Calculated properties

CaAl₂ThO₆ (R32, #155) by r²SCAN -> energy above competing phases 32 meV/atom
Mo₅SiSb₂ (I4/mcm, #140) by r²SCAN -> formation energy 0.1 eV/atom
F–Y pair (3-fold coordinated F) in 2-nm-thick HfO₂ on top of 1.25-nm-thick SiO₂ with a dipole potential step of +0.2 V by GGA-PBEsol -> equivalent oxide thickness 1.70 nm
K₂ZnF₄ (Fd3̄m, #227) by r²SCAN -> formation energy -2.8 eV/atom